Calculated properties

1. C18H24CuN2O12 (P-1, no. 2): r²SCAN+rVV10 mean Bader basin volume V_Bader of N 13.1 Å3, mean Bader basin volume V_Bader of H 4.0 Å3, mean Bader basin volume V_Bader of Cu 9.5 Å3, mean Bader basin volume V_Bader of C 8.9 Å3, mean Bader basin volume V_Bader of O 16.9 Å3
2. SrHg(SeO3)2 (R-3, no. 148): r²SCAN+SOC valence-band spin splitting Δv 0.00 meV, VB spin-splitting coefficient α 0.00 eV Å, SOC-induced conduction-band spin splitting 0.00 meV, conduction-band spin-splitting coefficient α 0.00 eV Å
3. Ba2CaUO6 (P2_1/c, no. 14): r²SCAN average Ba Bader charge 1.59 e, average Ca Bader charge 1.58 e, average U Bader charge 2.92 e, average O Bader charge -1.28 e
4. MgIrO4 (Pnc2, no. 30): r²SCAN electronic DOS at the Fermi energy 0.10 per eV per atom
5. Na2DyBiSe4 (P2/m, no. 10): r²SCAN+rVV10 electron effective mass mn* (density of states) 0.60 mₑ, effective conduction band density of states (300 K) 1.2e+19 cm^-3, energy difference between the first and second conduction bands 0.56 eV, hole eff. mass 0.53 mₑ, density of states effective mass of holes 0.70 mₑ, NV (300 K) 1.5e+19 cm^-3
6. Ca4Pt (Pm-3m): r²SCAN Ca–Pt nearest-neighbor distance 2.83 angstrom, dNN(Ca–Ca) 4.00 angstrom
7. Ca4Ta6O19 (I23): r²SCAN C11 207 GPa, C12 50.4 GPa, C44 17.0 GPa
8. CrTiF6 (I4/mmm, no. 139): r²SCAN+U shifted to the HSE06 gap long-wavelength refractive index 1.64, high-frequency dielectric constant 2.68, real refractive index (589 nm) 1.72, long-wavelength birefringence 0.051, Δn at 589 nm 0.013, direct absorption edge (α = 1 μm⁻¹) 2.73 eV
9. Sr2MnMoO6 (P2_1/c, no. 14): r²SCAN+U effective mass of holes at 7° to the c-axis 2.0 mₑ, mh* (∥ b) 3.6 mₑ, hole eff. mass (7° from bc-plane normal) 28 mₑ
10. SrNi2Ga5 (Immm, no. 71): r²SCAN Ni 3d electron count per atom (filled states) 8.9, normalized first moment of the occupied Ni 3d projected density of states about EF -2.18 eV, Ga 4s electron count per atom (filled states) 1.2, normalized first moment of the occupied Ga 4s projected density of states about EF -6.45 eV, Ga 4p electron count per atom (filled states) 2.3, normalized first moment of the occupied Ga 4p projected density of states about EF -3.48 eV
11. Zr2Pd2Al (P4/mbm, no. 127): r²SCAN reflectance at 450 nm 55 %, reflectance at 550 nm 54 %, reflectance at 633 nm 56 %, reflectance at 650 nm 57 %
12. Na2Hg(HF2)F4 (Pnnm, no. 58): r²SCAN depth of the other spin channel's band edge below the valence band maximum 0.90 eV, spin splitting between the conduction band edges 3.24 eV